Relaxed structures from a DFT study of these cases:
- C on O's site with added H near the interface of amorphous HfO2 on amorphous In3GaZn2O8
- C on O's site near the interface of amorphous HfO2 on amorphous In3GaZn2O8

They can include metastable forms and reference structures, such as a clean host or a free molecule. Learned potentials proposed many of the starting structures, and made any amorphous part.

A periodic cell (CGa10HHf40In30O159Zn20, charge +5), relaxed in HSE06:
261
Lattice="11 0 0 0 11 0 0 0 26.6804" pbc="T T T"
O 5.209 3.404 0.061
In 1.729 9.27 0.152
O 4.337 5.879 0.342
O 5.005 0.085 0.526
Ga 0.829 4.088 0.743
O 3.454 8.346 0.761
In 9.659 1.813 0.863
O 10.511 5.405 0.983
O 0.498 7.767 1.124
Zn 4.904 1.872 1.186
Zn 6.928 7.532 1.446
O 7.378 9.699 1.443
O 7.044 5.46 1.455
O 8.908 7.396 1.636
In 9.523 9.466 1.746
O 0.607 10.27 1.733
In 1.872 0.971 1.865
O 0.535 2.597 1.89
In 4.806 9.589 1.948
Zn 7.144 0.562 2.02
Zn 5.722 4.184 1.99
O 1.945 5.04 2.029
In 3.63 6.591 2.1
O 9.166 0.481 2.423
O 6.409 2.378 2.433
In 8.854 5.266 2.378
Ga 0.686 6.404 2.372
O 3.487 2.128 2.572
O 5.318 7.703 2.783
O 3.022 10.437 2.914
O 9.113 3.273 2.958
Zn 3.078 3.876 3.296
O 2.049 7.336 3.348
O 4.658 5.091 3.391
In 1.39 9.247 3.398
O 5.691 10.836 3.472
O 10.485 5.913 3.692
In 0.005 3.325 3.932
O 10.245 9.18 3.856
Zn 4.062 0.8 3.979
Zn 7.523 2.486 3.955
O 0.608 1.248 4.239
In 9.857 0.203 4.403
O 7.888 5.617 4.498
In 5.943 6.589 4.5
O 7.415 8.185 4.473
In 9.301 7.411 4.588
H 2.524 6.96 4.741
O 1.879 3.671 4.798
O 7.937 0.747 4.928
In 6.663 9.937 5.069
O 3.048 6.671 5.545
O 1.581 9.733 5.452
O 3.461 1.089 5.811
O 7.099 3.196 5.802
O 10.013 3.574 5.774
Ga 8.415 4.478 5.847
In 1.409 1.094 6.133
O 4.917 9.505 6.176
In 2.47 4.855 6.334
O 5.417 6.798 6.516
C 2.258 9.386 6.455
O 10.346 0.259 6.601
O 9.767 7.746 6.563
Ga 3.825 7.948 6.727
Zn 5.514 3.309 6.939
Ga 4.454 0.085 6.994
In 7.849 1.305 6.958
O 7.65 10.137 7.042
Zn 9.581 9.541 7.097
O 5.757 1.389 7.326
O 2.171 10.263 7.418
O 3.916 4.111 7.537
O 8.649 5.16 7.568
O 0.981 5.341 7.6
In 10.605 3.841 7.813
O 1.02 2.163 7.942
Ga 9.12 6.881 8.012
Zn 6.176 6.139 8.122
O 9.066 2.293 8.262
O 3.206 7.757 8.523
O 6.292 4.033 8.743
In 10.623 0.688 8.774
O 7.526 7.534 8.767
In 6.749 9.577 8.827
O 4.649 10.446 8.788
Zn 1.535 6.6 8.963
O 9.94 9.715 9.031
O 10.417 6.863 9.336
Zn 5.478 1.256 9.354
In 2.747 9.593 9.487
O 7.231 0.541 9.551
Zn 2.148 2.04 9.556
In 4.34 4.371 9.616
In 8.058 3.62 9.675
O 10.113 4.158 9.885
O 5.332 6.268 9.924
O 1.558 0.196 9.996
O 4.046 2.286 10.03
O 2.653 5.514 10.228
Ga 10.539 8.623 10.355
O 1.364 8.113 10.535
O 10.106 1.083 10.697
Ga 9.835 5.864 10.844
O 6.459 9.102 10.859
In 3.785 7.141 11.043
In 7.024 7.098 10.992
O 8.046 5.311 11.147
In 8.171 0.686 11.348
O 1.607 2.788 11.274
O 9.147 7.714 11.335
O 3.644 9.217 11.415
O 8.272 2.756 11.64
In 10.5 2.943 11.698
Zn 0.704 0.361 11.817
Ga 5.247 10.013 11.875
O 4.095 4.104 12.084
In 2.009 4.701 12.078
O 10.877 9.597 12.101
O 5.602 0.837 12.156
In 3.865 2.041 12.182
O 10.871 5.153 12.196
O 5.45 6.856 12.538
In 1.379 8.255 12.777
Zn 8.001 4.243 12.924
O 2.672 6.576 12.92
O 7.961 10.552 13.004
O 10.803 1.473 13.2
In 9.207 8.783 13.175
Ga 4.96 5.22 13.275
O 2.624 0.901 13.361
O 5.234 9.831 13.739
O 6.331 4.126 13.754
O 10.755 7.409 13.809
O 1.293 3.891 13.935
O 7.792 7.665 14.071
Zn 5.942 7.986 14.114
Hf 6.439 0.403 14.361
O 9.235 4.462 14.381
Hf 10.987 5.509 14.397
Zn 3.348 10.364 14.392
O 2.325 8.701 14.586
Hf 1.239 1.992 14.687
Zn 9.891 0.689 14.861
O 5.177 1.896 15.013
O 4.319 5.354 15
O 8.157 0.372 15.418
O 0.608 10.914 15.363
Hf 3.164 7.04 15.453
Zn 8.306 6.723 15.627
O 10.555 2.423 15.692
O 4.937 8.002 15.734
Hf 5.838 3.908 15.758
O 1.503 5.915 15.791
O 2.51 2.357 16.205
O 10.004 5.907 16.216
O 5.907 10.793 16.224
O 7.485 2.751 16.3
O 3.155 10.701 16.302
O 6.955 5.442 16.378
Hf 9.261 3.814 16.452
Hf 1.394 9.726 16.77
Hf 4.356 1.224 16.877
O 7.665 7.952 17.071
O 4.702 3.375 17.306
O 2.5 7.855 17.254
Hf 5.844 8.947 17.284
Hf 7.81 0.911 17.367
O 10.817 8.278 17.376
O 0.148 4.134 17.584
Hf 0.641 6.383 17.644
O 9.515 10.701 17.674
Hf 2.019 3.32 17.894
O 9.254 2.115 18.204
O 8.645 4.661 18.191
O 5.966 1.289 18.339
Hf 7.099 6.027 18.366
Hf 9.074 8.819 18.364
O 5.341 7.411 18.475
O 7.257 10.051 18.542
O 1.316 10.688 18.498
O 4.522 9.928 18.557
O 3.377 1.907 18.675
O 2.194 5.186 18.685
O 0.908 2.156 19.111
Hf 10.505 0.591 19.252
O 5.988 4.817 19.323
Hf 10.068 3.711 19.441
Hf 5.251 3.014 19.466
O 10.71 5.905 19.492
O 8.372 7.201 19.493
Hf 3.675 8.182 19.486
O 1.563 7.753 19.77
O 10.047 9.509 20.002
Hf 2.521 0.716 20.123
Hf 5.912 10.745 20.066
O 6.836 2.452 20.515
Hf 1.562 5.804 20.637
O 4.527 1.073 20.743
O 9.839 1.977 20.682
O 8.722 4.535 20.721
O 3.656 6.56 20.677
O 2.738 9.757 20.783
O 5.085 9.06 20.941
O 0.653 0.223 21.005
O 0.497 4.022 21.02
Hf 9.324 6.37 21.146
O 4.332 3.717 21.18
Hf 0.735 9.098 21.204
O 7.354 10.686 21.385
O 2.315 1.971 21.73
O 0.136 6.995 21.878
Hf 7.494 3.518 21.989
Hf 0.327 2.182 22.071
O 8.051 7.63 22.084
Hf 4.41 5.513 22.267
O 6.429 5.244 22.395
O 2.271 5.633 22.541
Hf 3.9 9.178 22.632
Hf 8.233 9.54 22.639
Hf 4.168 2.192 22.674
O 1.973 8.568 22.84
O 10.244 9.427 22.781
O 4.208 0.073 23.138
O 8.877 5.403 23.081
O 6.213 2.388 23.271
O 8.911 2.647 23.264
O 4.802 7.415 23.306
O 0.634 0.705 23.7
O 4.079 4.075 23.682
O 0.437 3.288 23.806
Hf 7.277 6.614 23.784
Hf 1.356 6.861 23.815
O 7.304 8.665 24.246
O 8.628 10.921 24.243
Hf 9.725 4.24 24.538
Hf 7.561 1.719 24.644
O 3.25 1.883 24.596
Hf 10.532 10.284 24.649
O 6.145 0.223 24.942
O 10.948 5.928 24.943
O 3.696 9.242 24.882
O 5.769 5.839 25.01
O 2.822 6.314 25.057
Hf 1.19 1.953 25.226
O 0.57 8.518 25.225
Hf 4.134 0.158 25.261
O 8.034 3.518 25.486
O 8.432 6.267 25.509
Hf 3.853 4.413 25.638
Hf 4.499 7.438 25.583
Hf 7.308 9.892 26.011
O 10.842 0.634 26.135
O 10.6 3.178 26.197
O 9.312 9.166 26.22
O 2.174 3.546 26.3
Zn 6.92 4.871 26.277
Hf 10.06 7.144 26.378
O 2.369 0.345 26.491
O 6.044 8.346 26.532
O 7.938 0.974 26.631

A periodic cell (CGa10HHf40In30O159Zn20, charge +4, net moment 1 μB), relaxed in HSE06:
261
Lattice="11 0 0 0 11 0 0 0 26.6804" pbc="T T T"
O 5.207 3.392 0.035
In 1.662 9.284 0.262
O 4.3 5.879 0.357
O 4.987 0.045 0.534
Ga 0.81 4.106 0.754
O 3.401 8.329 0.75
In 9.632 1.848 0.93
O 10.472 5.459 0.893
Zn 4.934 1.845 1.163
O 0.295 7.824 1.157
O 7.047 5.488 1.378
O 7.49 9.655 1.439
Zn 6.917 7.557 1.589
In 9.625 9.405 1.81
O 0.586 2.647 1.947
O 0.674 10.243 1.893
In 1.859 0.971 1.952
Zn 5.747 4.184 1.963
O 1.914 5.081 2.014
In 4.71 9.554 1.951
Zn 7.198 0.489 2.081
In 3.613 6.599 2.15
In 8.837 5.236 2.345
O 8.806 7.454 2.284
O 9.248 0.429 2.425
O 6.416 2.35 2.371
Ga 0.673 6.465 2.404
O 3.499 2.123 2.568
O 9.118 3.194 2.753
O 5.31 7.704 2.834
O 3.022 10.455 3.057
Zn 3.03 3.864 3.249
O 4.613 5.036 3.329
O 2.018 7.398 3.317
O 5.719 10.763 3.358
O 10.561 5.732 3.67
In 1.435 9.297 3.713
Zn 7.566 2.481 3.871
In 10.93 3.491 3.944
Zn 4.204 0.825 3.957
O 10.308 9.217 4.05
O 7.907 5.543 4.292
O 0.618 1.361 4.369
In 9.862 0.272 4.452
In 9.16 7.372 4.463
In 5.797 6.44 4.604
O 7.843 0.624 4.761
O 1.945 3.744 4.92
O 7.224 7.987 4.955
In 6.579 9.85 4.997
O 3.801 6.777 5.625
O 7.145 3.046 5.664
O 9.874 3.666 5.71
O 3.817 1.235 5.786
Ga 8.118 4.591 5.882
O 1.801 9.304 5.892
In 1.876 1.832 5.958
O 4.636 9.591 5.976
In 2.647 5.206 6.285
O 6.269 5.421 6.374
O 9.779 7.657 6.466
Ga 3.46 8.316 6.514
O 9.77 0.181 6.606
In 7.805 1.331 6.801
C 1.731 10.308 6.79
Zn 5.542 3.526 6.913
Ga 4.88 0.141 7.025
Zn 10.183 9.362 7.037
H 2.692 10.749 7.04
O 6.902 10.363 7.06
O 5.824 1.679 7.507
O 1.023 5.465 7.471
O 3.786 4.1 7.557
O 8.729 5.122 7.608
In 10.602 3.956 7.677
O 0.941 10.121 7.842
O 1 2.198 7.866
Ga 9.149 6.859 7.953
Zn 6.279 6.07 8.137
O 9.025 2.353 8.177
O 2.891 8.028 8.231
In 10.438 0.775 8.521
O 7.572 7.495 8.722
O 4.416 10.658 8.744
O 6.283 4.094 8.896
Zn 1.499 6.701 8.913
In 7.325 9.621 8.936
O 9.556 9.698 9.054
O 10.436 6.927 9.305
Zn 5.497 1.277 9.422
Zn 2.139 2.064 9.455
In 2.732 9.686 9.545
In 8.09 3.6 9.633
In 4.297 4.433 9.591
O 7.271 0.581 9.714
O 10.159 4.203 9.82
O 5.255 6.41 9.815
O 4.03 2.384 9.95
O 2.629 5.68 10.238
Ga 10.436 8.67 10.339
O 2.083 0.381 10.476
O 10.295 1.073 10.528
O 1.287 8.272 10.555
Ga 9.834 5.874 10.798
O 6.533 9.088 10.844
In 6.989 7.058 10.932
O 8.052 5.3 11.134
O 1.642 2.921 11.193
In 3.821 7.143 11.168
O 9.114 7.693 11.322
In 8.412 0.7 11.386
O 3.718 9.172 11.401
O 8.419 2.76 11.618
In 10.587 2.979 11.598
Zn 0.741 0.351 11.846
Ga 5.306 10.038 11.811
In 3.629 1.937 11.966
O 4.053 4.09 12.061
In 2.021 4.771 12.089
O 10.737 9.662 12.087
O 5.465 0.853 12.177
O 10.877 5.21 12.172
O 5.469 6.76 12.537
In 1.296 8.319 12.759
Zn 8.027 4.219 12.896
O 2.618 6.633 13.011
O 7.938 10.583 12.994
O 10.763 1.491 13.134
In 9.129 8.77 13.165
Ga 4.994 5.097 13.257
O 2.575 0.932 13.433
O 5.236 9.806 13.701
O 6.377 4.052 13.775
O 10.71 7.445 13.812
O 1.245 3.895 13.906
O 7.746 7.667 14.1
Zn 5.895 7.959 14.093
Hf 6.379 0.417 14.323
O 9.211 4.504 14.386
Hf 10.96 5.527 14.368
Zn 3.352 10.371 14.36
O 2.272 8.748 14.556
Hf 1.205 2.005 14.676
Zn 9.846 0.702 14.813
O 4.319 5.328 14.963
O 5.178 1.905 15.078
Hf 3.121 7.023 15.35
O 8.106 0.424 15.391
O 0.551 10.924 15.351
Zn 8.293 6.713 15.631
O 10.497 2.423 15.664
O 4.884 7.98 15.717
Hf 5.817 3.901 15.778
O 1.486 5.889 15.759
O 2.474 2.352 16.199
O 10.003 5.921 16.215
O 5.873 10.762 16.196
O 7.476 2.782 16.349
O 3.131 10.696 16.286
Hf 9.257 3.832 16.446
O 6.934 5.446 16.392
Hf 1.371 9.725 16.733
Hf 4.337 1.204 16.873
O 7.648 7.944 17.077
O 2.426 7.836 17.172
Hf 7.802 0.922 17.35
O 4.659 3.387 17.326
Hf 5.822 8.932 17.253
O 10.788 8.28 17.375
O 0.151 4.122 17.572
Hf 0.648 6.4 17.611
O 9.496 10.7 17.667
Hf 2.028 3.319 17.887
O 9.255 2.107 18.212
O 8.651 4.667 18.198
O 5.957 1.282 18.324
Hf 7.095 6.02 18.372
Hf 9.056 8.819 18.364
O 5.33 7.402 18.468
O 4.516 9.919 18.546
O 7.241 10.047 18.529
O 1.305 10.68 18.484
O 3.37 1.891 18.674
O 2.197 5.189 18.673
O 0.909 2.155 19.11
Hf 10.504 0.587 19.238
O 5.995 4.8 19.334
Hf 10.079 3.701 19.433
Hf 5.246 2.999 19.464
O 10.721 5.901 19.483
O 8.371 7.194 19.503
Hf 3.693 8.18 19.499
O 1.581 7.754 19.759
O 10.047 9.505 19.999
Hf 2.519 0.705 20.118
Hf 5.92 10.739 20.054
O 6.838 2.424 20.509
Hf 1.57 5.795 20.609
O 4.528 1.059 20.737
O 9.845 1.967 20.684
O 8.732 4.518 20.726
O 3.67 6.546 20.672
O 2.746 9.755 20.78
O 5.092 9.049 20.931
O 0.652 0.214 21.004
O 0.501 4.013 21.023
Hf 9.337 6.353 21.14
O 4.337 3.694 21.183
Hf 0.738 9.093 21.191
O 7.35 10.654 21.391
O 2.32 1.952 21.735
O 0.153 6.994 21.86
Hf 7.503 3.485 21.984
Hf 0.334 2.163 22.074
O 8.068 7.613 22.093
Hf 4.422 5.492 22.263
O 6.439 5.212 22.397
O 2.285 5.605 22.516
Hf 3.925 9.17 22.637
Hf 4.171 2.172 22.687
Hf 8.237 9.523 22.656
O 1.993 8.572 22.826
O 10.252 9.406 22.794
O 4.225 0.066 23.142
O 8.881 5.377 23.088
O 6.222 2.36 23.27
O 8.926 2.613 23.261
O 4.82 7.392 23.282
O 0.632 0.682 23.727
O 4.086 4.059 23.69
O 0.449 3.249 23.819
Hf 7.278 6.6 23.778
Hf 1.412 6.858 23.77
O 7.291 8.646 24.255
O 8.64 10.896 24.259
Hf 9.738 4.186 24.513
O 3.241 1.854 24.611
Hf 7.562 1.683 24.663
Hf 10.541 10.263 24.671
O 10.979 5.905 24.841
O 3.74 9.219 24.862
O 6.149 0.2 24.967
O 5.778 5.845 25.018
O 2.844 6.307 25.034
O 0.612 8.491 25.235
Hf 4.135 0.129 25.28
Hf 1.194 1.916 25.269
O 8.04 3.504 25.466
O 8.455 6.295 25.504
Hf 3.84 4.411 25.648
Hf 4.515 7.43 25.611
Hf 7.331 9.861 26.051
O 10.846 0.588 26.181
O 10.601 3.153 26.215
Hf 10.145 7.102 26.231
O 9.321 9.084 26.226
O 2.155 3.555 26.298
Zn 6.918 4.845 26.251
O 2.365 0.327 26.532
O 7.951 0.956 26.634
O 6.035 8.342 26.597

A periodic cell (CGa10HHf40In30O159Zn20, charge +3), relaxed in HSE06:
261
Lattice="11 0 0 0 11 0 0 0 26.6804" pbc="T T T"
O 5.197 3.379 0.032
In 1.653 9.296 0.281
O 4.284 5.871 0.356
O 4.984 0.022 0.532
Ga 0.801 4.122 0.746
O 3.394 8.325 0.744
In 9.615 1.855 0.934
O 10.452 5.456 0.88
O 0.282 7.816 1.148
Zn 4.908 1.829 1.155
O 7.034 5.471 1.386
O 7.491 9.641 1.427
Zn 6.904 7.554 1.6
In 9.623 9.39 1.817
O 0.561 2.671 1.923
O 0.674 10.223 1.913
Zn 5.738 4.166 1.979
O 1.903 5.087 2.021
In 4.669 9.553 1.975
Zn 7.19 0.468 2.094
In 1.794 0.978 2.066
In 3.598 6.585 2.154
O 8.793 7.441 2.281
O 9.232 0.418 2.41
O 6.385 2.328 2.385
In 8.831 5.231 2.356
Ga 0.664 6.476 2.415
O 3.482 2.124 2.549
O 9.102 3.185 2.75
O 5.29 7.696 2.831
O 3.02 10.466 3.094
Zn 3.015 3.846 3.286
O 4.596 5.025 3.337
O 2.01 7.417 3.307
O 5.725 10.739 3.353
O 10.558 5.726 3.672
In 1.436 9.307 3.779
Zn 4.249 0.865 3.948
Zn 7.559 2.471 3.873
In 10.939 3.466 3.952
O 10.288 9.197 4.03
O 0.622 1.316 4.227
O 7.904 5.544 4.294
In 9.851 0.254 4.442
In 9.145 7.372 4.477
In 5.76 6.445 4.626
O 7.834 0.615 4.756
O 1.933 3.647 4.941
O 7.203 7.979 4.949
In 6.553 9.841 5.022
O 3.758 6.771 5.633
O 7.139 3.038 5.663
O 9.857 3.633 5.697
O 3.936 1.319 5.762
Ga 8.111 4.584 5.879
O 1.757 9.351 5.928
In 1.854 1.58 5.955
O 4.621 9.58 5.996
In 2.642 5.141 6.273
O 6.268 5.413 6.37
O 9.797 7.696 6.465
Ga 3.38 8.33 6.506
O 9.805 0.159 6.578
In 7.822 1.319 6.797
C 1.816 10.496 6.79
Zn 5.531 3.498 6.912
Ga 4.871 0.171 7.019
Zn 10.411 9.36 7.022
O 6.905 10.364 7.061
H 2.837 10.519 7.163
O 1.017 5.479 7.441
O 5.865 1.682 7.548
O 3.821 4.145 7.585
O 8.757 5.138 7.582
In 10.618 3.95 7.655
O 0.99 2.262 7.895
Ga 9.174 6.877 7.94
O 1.025 10.238 7.939
Zn 6.283 6.07 8.129
O 9.033 2.339 8.175
O 2.882 8.033 8.252
In 10.482 0.777 8.492
O 7.589 7.487 8.72
O 4.425 10.675 8.753
O 6.306 4.119 8.907
Zn 1.516 6.696 8.885
In 7.365 9.618 8.923
O 9.58 9.695 9.047
O 10.458 6.934 9.304
Zn 5.508 1.265 9.439
Zn 2.143 2.096 9.438
In 2.702 9.732 9.524
In 8.102 3.591 9.624
In 4.318 4.445 9.611
O 7.284 0.564 9.734
O 10.155 4.216 9.816
O 5.259 6.424 9.81
O 4.04 2.4 9.932
O 2.628 5.697 10.245
Ga 10.444 8.675 10.337
O 10.33 1.074 10.516
O 2.18 0.44 10.575
O 1.29 8.307 10.586
Ga 9.841 5.879 10.793
O 6.554 9.086 10.844
In 6.992 7.055 10.919
O 8.059 5.303 11.144
In 3.815 7.172 11.141
O 1.644 2.949 11.191
O 9.125 7.694 11.321
In 8.455 0.689 11.377
O 3.723 9.189 11.386
O 8.434 2.754 11.614
In 10.597 2.987 11.577
Zn 0.743 0.354 11.844
Ga 5.315 10.041 11.789
In 3.587 1.889 11.921
O 4.055 4.082 12.054
In 2.034 4.784 12.095
O 10.722 9.683 12.102
O 5.455 0.853 12.18
O 10.884 5.222 12.174
O 5.46 6.761 12.527
In 1.29 8.335 12.765
Zn 8.034 4.218 12.886
O 2.616 6.648 13.032
O 7.943 10.595 12.993
O 10.771 1.505 13.132
Ga 4.995 5.093 13.241
In 9.12 8.773 13.159
O 2.586 0.948 13.473
O 5.239 9.806 13.692
O 6.386 4.064 13.774
O 10.706 7.456 13.82
O 1.249 3.907 13.915
O 7.74 7.676 14.105
Zn 5.886 7.956 14.077
Hf 6.376 0.419 14.305
O 9.209 4.514 14.387
Hf 10.96 5.536 14.363
Zn 3.361 10.373 14.36
O 2.263 8.761 14.568
Hf 1.208 2.017 14.672
Zn 9.844 0.712 14.8
O 4.319 5.327 14.953
O 5.187 1.912 15.082
Hf 3.118 7.02 15.334
O 8.102 0.437 15.385
O 0.542 10.93 15.358
Zn 8.293 6.713 15.626
O 10.492 2.427 15.665
O 4.88 7.98 15.709
Hf 5.816 3.906 15.771
O 1.485 5.895 15.763
O 2.473 2.359 16.204
O 10.003 5.926 16.218
O 5.872 10.762 16.188
O 3.132 10.701 16.289
O 7.478 2.792 16.354
Hf 9.259 3.838 16.442
O 6.931 5.452 16.391
Hf 1.374 9.728 16.723
Hf 4.339 1.211 16.868
O 7.646 7.945 17.075
O 2.428 7.836 17.174
Hf 5.818 8.933 17.243
Hf 7.8 0.927 17.342
O 4.661 3.392 17.325
O 10.786 8.284 17.375
O 0.151 4.123 17.574
Hf 0.65 6.407 17.612
O 9.49 10.701 17.666
Hf 2.027 3.321 17.89
O 9.254 2.106 18.215
O 8.649 4.669 18.198
O 5.955 1.283 18.321
Hf 7.093 6.021 18.369
Hf 9.052 8.82 18.361
O 5.327 7.403 18.462
O 4.515 9.916 18.542
O 7.236 10.046 18.524
O 1.302 10.681 18.482
O 3.37 1.894 18.674
O 2.196 5.191 18.675
O 0.908 2.154 19.109
Hf 10.502 0.586 19.235
O 5.991 4.804 19.333
Hf 10.076 3.7 19.432
Hf 5.245 3.001 19.463
O 10.716 5.899 19.483
O 8.368 7.195 19.502
Hf 3.685 8.177 19.489
O 1.573 7.752 19.753
O 10.042 9.507 19.997
Hf 5.916 10.734 20.048
Hf 2.517 0.703 20.114
O 6.837 2.429 20.507
Hf 1.564 5.794 20.609
O 4.527 1.055 20.734
O 9.847 1.965 20.685
O 8.728 4.515 20.723
O 3.664 6.548 20.669
O 2.743 9.752 20.773
O 5.089 9.047 20.925
O 0.651 0.211 21.003
O 0.499 4.012 21.022
Hf 9.331 6.35 21.142
O 4.329 3.692 21.178
Hf 0.735 9.092 21.189
O 7.347 10.65 21.386
O 2.317 1.949 21.733
O 0.147 6.994 21.857
Hf 7.5 3.486 21.989
Hf 0.333 2.159 22.08
O 8.064 7.611 22.091
Hf 4.414 5.49 22.26
O 6.43 5.209 22.393
O 2.279 5.608 22.514
Hf 3.925 9.165 22.635
Hf 4.167 2.169 22.689
Hf 8.235 9.522 22.654
O 1.992 8.569 22.82
O 10.25 9.405 22.792
O 4.21 0.063 23.14
O 8.868 5.371 23.085
O 6.216 2.357 23.264
O 8.922 2.608 23.259
O 4.826 7.386 23.273
O 0.628 0.682 23.734
O 4.079 4.056 23.683
O 0.447 3.245 23.817
Hf 7.263 6.6 23.778
Hf 1.406 6.861 23.774
O 7.282 8.648 24.245
O 8.634 10.896 24.252
Hf 9.735 4.177 24.511
O 3.241 1.856 24.614
Hf 7.553 1.677 24.665
Hf 10.534 10.258 24.678
O 10.968 5.905 24.833
O 3.745 9.21 24.852
O 6.138 0.199 24.964
O 5.765 5.834 25.018
O 2.84 6.305 25.024
O 0.611 8.49 25.236
Hf 4.12 0.122 25.286
Hf 1.191 1.904 25.289
O 8.027 3.506 25.455
O 8.44 6.297 25.497
Hf 3.838 4.402 25.646
Hf 4.506 7.425 25.62
Hf 7.32 9.856 26.052
O 10.833 0.577 26.187
O 10.589 3.145 26.203
Hf 10.133 7.1 26.228
O 9.312 9.079 26.211
O 2.138 3.572 26.283
Zn 6.914 4.845 26.258
O 2.355 0.326 26.528
O 7.939 0.958 26.627
O 6.042 8.319 26.584
